DFT results

When Zr₂Pt₂Cu₂InAl (P4̄m2, tetragonal) is calculated with r2SCAN, the 400–700 nm absorption cross section per volume of a sphere in water in the small-particle limit is 13 μm²/μm³ and the 700–1350 nm absorption cross section per volume of a sphere in water in the small-particle limit is 3.5 μm²/μm³. When Ba₂RhAuN (P4/mmm, tetragonal) is calculated with r2SCAN+rVV10, the 400–700 nm absorption cross section per volume of a sphere in water in the small-particle limit is 26 μm²/μm³ and the 700–1350 nm absorption cross section per volume of a sphere in water in the small-particle limit is 7.6 μm²/μm³. We ran r2SCAN on MgZr₅In₃ (P6₃/mcm, hexagonal) and found that its 400–700 nm absorption cross section per volume of a sphere in water in the small-particle limit is 13 μm²/μm³ and its 700–1350 nm absorption cross section per volume of a sphere in water in the small-particle limit is 5.0 μm²/μm³. When La₆RuIr₂Au (R3, rhombohedral) is calculated with r2SCAN, the 400–700 nm absorption cross section per volume of a sphere in water in the small-particle limit is 15 μm²/μm³ and the 700–1350 nm absorption cross section per volume of a sphere in water in the small-particle limit is 6.1 μm²/μm³. When BaSr2Ge4 (Immm) is calculated with r2SCAN, the 400–700 nm absorption cross section per volume of a sphere in water in the small-particle limit is 11 μm²/μm³ and the 700–1350 nm absorption cross section per volume of a sphere in water in the small-particle limit is 11 μm²/μm³. We ran r2SCAN on SrCa4Pd (Immm) and found that its 400–700 nm absorption cross section per volume of a sphere in water in the small-particle limit is 69 μm²/μm³ and its 700–1350 nm absorption cross section per volume of a sphere in water in the small-particle limit is 5.4 μm²/μm³. We ran r2SCAN on Sc5PdIn4 (P4/mmm) and found that its 400–700 nm absorption cross section per volume of a sphere in water in the small-particle limit is 17 μm²/μm³ and its 700–1350 nm absorption cross section per volume of a sphere in water in the small-particle limit is 7.3 μm²/μm³. We ran r2SCAN on Ba3Au2In7 (R-3m) and found that its 400–700 nm absorption cross section per volume of a sphere in water in the small-particle limit is 18 μm²/μm³ and its 700–1350 nm absorption cross section per volume of a sphere in water in the small-particle limit is 4.5 μm²/μm³. We ran r2SCAN on ScPdGe (Pnma) and found that its 400–700 nm absorption cross section per volume of a sphere in water in the small-particle limit is 16 μm²/μm³ and its 700–1350 nm absorption cross section per volume of a sphere in water in the small-particle limit is 5.6 μm²/μm³. We ran r2SCAN on HfSbAs (P4/nmm, tetragonal) and found that its 400–700 nm absorption cross section per volume of a sphere in water in the small-particle limit is 11 μm²/μm³ and its 700–1350 nm absorption cross section per volume of a sphere in water in the small-particle limit is 4.8 μm²/μm³. When YFe (P6₃/mmc, hexagonal) is calculated with r2SCAN+rVV10, the 400–700 nm absorption cross section per volume of a sphere in water in the small-particle limit is 16 μm²/μm³ and the 700–1350 nm absorption cross section per volume of a sphere in water in the small-particle limit is 5.9 μm²/μm³. We ran r2SCAN on MnAu₆Al (I4/mmm, tetragonal) and found that its 400–700 nm absorption cross section per volume of a sphere in water in the small-particle limit is 23 μm²/μm³ and its 700–1350 nm absorption cross section per volume of a sphere in water in the small-particle limit is 3.8 μm²/μm³. We ran r2SCAN on Rh2GaP (P21/c) and found that its 400–700 nm absorption cross section per volume of a sphere in water in the small-particle limit is 12 μm²/μm³ and its 700–1350 nm absorption cross section per volume of a sphere in water in the small-particle limit is 5.2 μm²/μm³. We ran r2SCAN on LaGa₃Ge (Cmcm, orthorhombic) and found that its 400–700 nm absorption cross section per volume of a sphere in water in the small-particle limit is 9.6 μm²/μm³ and its 700–1350 nm absorption cross section per volume of a sphere in water in the small-particle limit is 3.7 μm²/μm³. When ordered Hf₀.₅Ti₀.₅Ta₇ (Cmmm, orthorhombic) is calculated with r2SCAN, the 400–700 nm absorption cross section per volume of a sphere in water in the small-particle limit is 20 μm²/μm³ and the 700–1350 nm absorption cross section per volume of a sphere in water in the small-particle limit is 3.1 μm²/μm³. When MnFePd₆ (P4/mmm, tetragonal) is calculated with r2SCAN, the 400–700 nm absorption cross section per volume of a sphere in water in the small-particle limit is 13 μm²/μm³ and the 700–1350 nm absorption cross section per volume of a sphere in water in the small-particle limit is 3.7 μm²/μm³.